Calculated properties

When Y2ZrIr3 [P4/mmm, tetragonal] (+2% isotropic strain within the (001) plane) is calculated with r2SCAN meta-GGA, the volume is 19.7 Å^3/atom.

When Sc2W2BC2 [P1] (+1.6% biaxial strain in the (001) plane) is calculated with SevenNet-l3i5 (machine-learned potential), the energy relative to the unstrained structure is 6.695 meV/atom and the average in-plane stress (tensile positive) is 4.839 GPa.

When monoclinic AlNbO4 [C2/m] (+1.5% uniaxial strain along [010]) is calculated with r2SCAN meta-GGA, the theoretical lowest direct band-gap energy E_dir is 4.217 eV.

When bismuth disulfide [C2/m, monoclinic] is calculated with HSE06 hybrid DFT, the lattice constant a is 15.77 Å, the lattice constant b is 4.045 Å, the cell length c is 11.78 Å, the ρ is 6.017 g/cm^3, the mean nearest-neighbor separation is 2.399 Å and the cell angle beta (conventional cell) is 126.6 °.

When FeCu2Al4 [R-3m, rhombohedral] (R-3m-ordered, unlike-pair fraction 50%) is calculated with PET-OMat-S (machine-learned potential), the Debye temperature derived from elastic moduli is 430.0 K.

We ran DFT (PBEsol) on Y3Ni2MnAl3 [P-62m] (spins parallel) and found that its net magnetic moment μ is 0.31 μB/atom.

When Y4SeTe5 [C2/m, monoclinic] (constrained to the Y4STe5 lattice) is calculated with r2SCAN meta-GGA, the Debye temperature derived from elastic moduli is 207.0 K.

We ran BEEF-vdW on trirutile zinc tantalate (remark: without LO-TO splitting) and found that its top zone-centre optical mode is 851 cm-1.

We ran MS-B86bl on Sn2Te3 [R-3m, rhombohedral] (+3% isotropic strain within the (0001) plane) and found that its N(E) within ~0.2 eV of EF is 0.506 states/eV per atom.

We ran r2SCAN meta-GGA on Cu3AgZn2Si2Te8 [C2, monoclinic] and found that its ΔHf is -0.22 eV atom⁻¹.

When Sn5SiN8 [R-3m, rhombohedral] is calculated with r2SCAN meta-GGA, the volume is 12.4 Å^3/atom.

We ran r2SCAN meta-GGA on FeNi3 [I4/mmm, tetragonal] (remark: not the ground state; doubtful) and found that its net magnetic moment μ is 0.16 μB/atom. Experiment gives FeNi3 (Cu3Au type, Pm-3m) a saturation moment per atom of 1.2 μB (0 K, ordered state).